Simulation summary

compound, system, method, remark, result
a-TiSi2O6, "reaction Ti-O + H2O → Ti-OH + H-O of one molecule with one Ti-O bond, at a 1.81 Å scissile bond chosen as representative, where the attacked titanium has 4 O ligands and the leaving oxygen binds 1 Si and 1 Ti at 155° to the bond", PBE0-D3(BJ) on r2SCAN+rVV10 geometries, a learned potential made the glass, "theoretical E_g (Γ point, unreacted cell without the molecule) 5.93 eV; theoretical supercell band gap at Γ with the unreacted molecule nearby 5.63 eV"
a-Si2N2O, "reaction Si-O + HCl → Si-Cl + H-O of one molecule with one Si-O bond, single site chosen for a low-energy TS and product: bond length 1.63 Å, Si under attack bound to 3 O and 1 N, departing O bound to 2 Si with a bond angle of 120°", PBE0-D3(BJ) on r2SCAN+rVV10 geometries, a learned potential made the glass, "theoretical E_g (Γ point, unreacted cell without the molecule) 5.91 eV; theoretical supercell band gap at Γ with the unreacted molecule nearby 5.94 eV"
non-crystalline SiCN hydrogenated to 21 at.% H (cell formula Si46N32C26H28), "reaction Si-C + HF → Si-F + H-C of one molecule with one Si-C bond, single typical site, bond length 1.88 Å, first shell of target Si: 4 C, of leaving C: 1 H and 3 Si, angles to the bond at C: 92°, 113°, 137°", PBE0-D3(BJ) on r2SCAN+rVV10 geometries, the glass is a bond-switching model; this glass's gap and easiest reactions may be those of defects, "theoretical E_g (Γ point, unreacted cell without the molecule) 4.64 eV; theoretical supercell band gap at Γ with the unreacted molecule nearby 4.62 eV; theoretical HOMO–LUMO gap of the product cell at Γ 4.58 eV"
Si28B24N54C8H10 model of amorphous SiBCN with 8 at.% hydrogen, "reaction Si-N + H2 → Si-H + H-N of one molecule with one Si-N bond, one typical site with d(Si–N) = 1.77 Å, CN(attacked Si) = 4 N, CN(leaving N) = 1 B + 2 Si, angles at N = 110° and 130° to this bond", PBE0-D3(BJ) on r2SCAN+rVV10 geometries, the glass is a bond-switching model; this glass's gap and easiest reactions may be those of defects; the attacked bond doesn't fully break, theoretical HOMO–LUMO gap of the product cell at Γ 4.37 eV
a-HfO2, "reaction Hf-O + H2O → Hf-OH + H-O of one molecule with one Hf-O bond, single 2.08 Å bond picked for low TS energy, attacked Hf 6-fold coordinated by O, leaving O 3-fold coordinated by Hf with its other bonds at 106° and 147° to this one", PBE0-D3(BJ) on r2SCAN+rVV10 geometries, a learned potential made the glass, "theoretical E_g (Γ point, unreacted cell without the molecule) 6.44 eV; theoretical supercell band gap at Γ with the unreacted molecule nearby 6.50 eV"
a-Al2O3, "reaction Al-O + H2O → Al-OH + H-O of one molecule with one Al-O bond, for one representative 1.78 Å Al–O bond, attacked Al coordinated by 5 O, leaving O by 3 Al, at 129° and 136° to the breaking bond", PBE0-D3(BJ) on r2SCAN+rVV10 geometries, a learned potential made the glass, "theoretical E_g (Γ point, unreacted cell without the molecule) 6.23 eV; theoretical supercell band gap at Γ with the unreacted molecule nearby 6.26 eV"
glassy phosphosilicate network of composition Si32P4O74 with 0.125 P atoms per Si, "reaction P-O + HCl → P-Cl + H-O of one molecule with one P-O bond, one representative 1.57 Å P–O bond in a 122° P–O–Si linkage, with 4 O ligands on the attacked P and 1 P and 1 Si on the leaving O", PBE0-D3(BJ) on r2SCAN+rVV10 geometries, the glass is a bond-switching model, "theoretical E_g (Γ point, unreacted cell without the molecule) 7.85 eV; theoretical supercell band gap at Γ with the unreacted molecule nearby 7.86 eV; theoretical zone-center band gap of the transition-state supercell 6.29 eV; theoretical HOMO–LUMO gap of the product cell at Γ 7.65 eV"
Si27C18O45H54 supercell representing low-k OSG (SiCOH) with 2 terminal methyls per 3 Si, "reaction Si-O + HBr → Si-Br + H-O of one molecule with one Si-O bond, one 1.64 Å bond chosen for a low-energy final state, first coordination shell 3 O + 1 C around the attacked Si and 2 Si around the leaving O, whose bond angle is 134°", r2SCAN+rVV10, the glass is a bond-switching model, "theoretical E_g (Γ point, unreacted cell without the molecule) 6.12 eV; theoretical supercell band gap at Γ with the unreacted molecule nearby 5.95 eV; theoretical zone-center band gap of the transition-state supercell 5.22 eV; theoretical HOMO–LUMO gap of the product cell at Γ 5.98 eV"
a-HfAl2O5, "reaction Hf-O + H2O → Hf-OH + H-O of one molecule with one Hf-O bond, one typical site with d(Hf–O) = 2 Å, CN(attacked Hf) = 7 O, CN(leaving O) = 1 Al + 2 Hf, angles at O = 103° and 121° to this bond", r2SCAN+rVV10, a learned potential made the glass; the attacked bond doesn't fully break, theoretical zone-center band gap of the transition-state supercell 4.66 eV; theoretical HOMO–LUMO gap of the product cell at Γ 4.66 eV
a-La2Si2O7, "reaction La-O + HF → La-F + H-O of one molecule with one La-O bond, one typical site with d(La–O) = 2.51 Å, CN(attacked La) = 7 O, CN(leaving O) = 1 Si + 2 La, angles at O = 97° and 136° to this bond", PBE0-D3(BJ) on r2SCAN+rVV10 geometries, a learned potential made the glass; the molecule falls apart with no barrier, theoretical HOMO–LUMO gap of the product cell at Γ 7.02 eV
a-Zn2SiO4, "reaction Si-O + HF → Si-F + H-O of one molecule with one Si-O bond, for cleavage of one typical Si–O bond of length 1.61 Å, Si center bound to 4 O, departing O bound to 1 Si and 2 Zn, angles at O of 130° and 139° to the bond", PBE0-D3(BJ) on r2SCAN+rVV10 geometries, a learned potential made the glass; the molecule splits at another bond first; the attacked bond doesn't fully break, theoretical HOMO–LUMO gap of the product cell at Γ 4.88 eV
a-Si4O5N2, "reaction Si-N + HF → Si-F + H-N of one molecule with one Si-N bond, one representative scissile bond of 1.73 Å making angles of 107° and 129° at N, first shells: 2 O and 2 N around the attacked Si, 3 Si around the leaving N", PBE0-D3(BJ) on r2SCAN+rVV10 geometries, a learned potential made the glass; the attacked bond doesn't fully break, theoretical zone-center band gap of the transition-state supercell 6.75 eV; theoretical HOMO–LUMO gap of the product cell at Γ 6.72 eV
a-C:H with 36 at.% H (modeled as C96H54), "reaction C=C + H2O → C(OH)-CH of one molecule with one C=C bond, at one 1.34 Å bond picked as typical, with the attacked C bonded to 1 H and 2 C, and the double bond's other C to 1 H and 2 C at angles of 119° and 121° to the bond", PBE0-D3(BJ) on r2SCAN+rVV10 geometries, the glass is a bond-switching model, "theoretical E_g (Γ point, unreacted cell without the molecule) 4.30 eV; theoretical supercell band gap at Γ with the unreacted molecule nearby 4.38 eV; theoretical zone-center band gap of the transition-state supercell 3.67 eV; theoretical HOMO–LUMO gap of the product cell at Γ 4.25 eV"
BPSG with an atomic ratio B:P:Si = 3:2:14 (modeled as Si28B6P4O75), "reaction B-O + HF → B-F + H-O of one molecule with one B-O bond, at one 1.35 Å bond between the attacked B (bonded to 3 O) and the leaving O (bonded to 1 B and 1 Si, bond angle 155°), selected for its low transition state", PBE0-D3(BJ) on r2SCAN+rVV10 geometries, the glass is a bond-switching model, "theoretical E_g (Γ point, unreacted cell without the molecule) 7.81 eV"
a-Zr2Al2O7, "reaction Al-O + H2O → Al-OH + H-O of one molecule with one Al-O bond, for cleavage of one typical 2.08 Å bond between the Al under attack (bound to 5 O) and the departing O (bound to 2 Al and 2 Zr, at 91°, 94° and 109° to that bond)", PBE0-D3(BJ) on r2SCAN+rVV10 geometries, a learned potential made the glass, "theoretical E_g (Γ point, unreacted cell without the molecule) 6.20 eV; theoretical supercell band gap at Γ with the unreacted molecule nearby 6.41 eV; theoretical zone-center band gap of the transition-state supercell 6.44 eV; theoretical HOMO–LUMO gap of the product cell at Γ 6.38 eV"
Si-rich a-SiN:H with 13 at.% H (Si52N56H16 model), "reaction Si-N + HF → Si-F + H-N of one molecule with one Si-N bond, single 1.85 Å bond picked for low TS energy, attacked Si 4-fold coordinated by N, leaving N 3-fold coordinated by Si with its other bonds at 110° and 131° to this one", PBE0-D3(BJ) on r2SCAN+rVV10 geometries, the glass is a bond-switching model, "theoretical E_g (Γ point, unreacted cell without the molecule) 4.08 eV"
a-SiO2 with OH:Si = 1:6 (Si36O75H6 cell), "reaction Si-O + HCl → Si-Cl + H-O of one molecule with one Si-O bond, one site chosen for a low-lying TS, d(Si–O) = 1.61 Å, ∠Si–O–Si = 140°, 4 O on the attacked Si, 2 Si on the leaving O", PBE0-D3(BJ) on r2SCAN+rVV10 geometries, the glass is a bond-switching model, "theoretical E_g (Γ point, unreacted cell without the molecule) 8.32 eV; theoretical supercell band gap at Γ with the unreacted molecule nearby 8.16 eV; theoretical HOMO–LUMO gap of the product cell at Γ 8.02 eV"
a-Hf2Si2O5N2, "reaction Si-N + NH3 → Si-NH2 + H-N of one molecule with one Si-N bond, attack on Si bonded to 2 O and 2 N, at one 1.78 Å bond chosen for a low-energy TS, the leaving N linked to 1 Si and 3 Hf with angles of 98°, 112° and 136° to that bond", PBE0-D3(BJ) on r2SCAN+rVV10 geometries, a learned potential made the glass; the highest of 2 saddles; a higher saddle may lie on the way, theoretical zone-center band gap of the transition-state supercell 5.00 eV
non-crystalline SiCN hydrogenated to 39 at.% H (cell formula Si36N22C28H54), "reaction Si-C + H2S → Si-SH + H-C of one molecule with one Si-C bond, site selected as typical, Si–C distance 1.9 Å, first shell of 1 N and 3 C for the attacked Si, 1 H and 3 Si for the leaving C, Si–C–neighbor angles 104°, 110°, 121°", PBE0-D3(BJ) on r2SCAN+rVV10 geometries, the glass is a bond-switching model, "theoretical E_g (Γ point, unreacted cell without the molecule) 5.46 eV; theoretical supercell band gap at Γ with the unreacted molecule nearby 5.40 eV; theoretical zone-center band gap of the transition-state supercell 5.18 eV; theoretical HOMO–LUMO gap of the product cell at Γ 4.82 eV"
Si40O40N18C10H14 model of amorphous SiOCN with 11 at.% hydrogen, "reaction Si-N + HCl → Si-Cl + H-N of one molecule with one Si-N bond, cleavage of one 1.72 Å bond selected for a low-lying TS, attacked Si coordinated to 1 O and 3 N, departing N to 1 H and 2 Si at 116° and 116° relative to the cleaved bond", PBE0-D3(BJ) on r2SCAN+rVV10 geometries, the glass is a bond-switching model; the attacked bond doesn't fully break, theoretical HOMO–LUMO gap of the product cell at Γ 6.09 eV
amorphous SiC:H with a hydrogen content of 42 at.% (simulation cell Si40C44H60), "reaction Si-Si + H2O → Si-OH + H-Si of one molecule with one Si-Si bond, at one 2.39 Å bond picked for a low transition state, with the attacked Si bonded to 2 C and 2 Si, and the leaving Si to 1 H, 2 C and 1 Si at angles of 98°, 116° and 116° to the bond", PBE0-D3(BJ) on r2SCAN+rVV10 geometries, the glass is a bond-switching model, "theoretical E_g (Γ point, unreacted cell without the molecule) 4.35 eV; theoretical supercell band gap at Γ with the unreacted molecule nearby 4.35 eV; theoretical zone-center band gap of the transition-state supercell 3.85 eV; theoretical HOMO–LUMO gap of the product cell at Γ 4.37 eV"
H-free amorphous silicon oxycarbide with 9 at.% C (Si42C10O64 model), "reaction Si-O + H2O → Si-OH + H-O of one molecule with one Si-O bond, at a typical Si–O–Si linkage of 134°, breaking bond 1.63 Å, target Si bonded to 4 O, leaving O to 2 Si", PBE0-D3(BJ) on r2SCAN+rVV10 geometries, the glass is a bond-switching model; the attacked bond doesn't fully break, theoretical zone-center band gap of the transition-state supercell 7.19 eV; theoretical HOMO–LUMO gap of the product cell at Γ 7.22 eV
amorphous HfSiO4, "reaction Hf-O + HCl → Hf-Cl + H-O of one molecule with one Hf-O bond, at one 2 Å bond picked for a low transition state, with the attacked Hf bonded to 6 O, and the leaving O to 1 Si and 1 Hf at an angle of 164° to the bond", PBE0-D3(BJ) on r2SCAN+rVV10 geometries, a learned potential made the glass; the molecule falls apart with no barrier; the attacked bond doesn't fully break, theoretical HOMO–LUMO gap of the product cell at Γ 6.56 eV
Si44N62H26 supercell representing amorphous SiN:H with 20 at% H, "reaction Si-H + H2S → Si-SH + H2 of one molecule with one Si-H bond, at one 1.48 Å Si–H bond selected for a low product energy, attacked Si coordinated by 1 H and 3 N, leaving H by 1 Si", PBE0-D3(BJ) on r2SCAN+rVV10 geometries, the glass is a bond-switching model, "theoretical E_g (Γ point, unreacted cell without the molecule) 5.20 eV; theoretical supercell band gap at Γ with the unreacted molecule nearby 5.19 eV; theoretical zone-center band gap of the transition-state supercell 4.89 eV; theoretical HOMO–LUMO gap of the product cell at Γ 5.16 eV"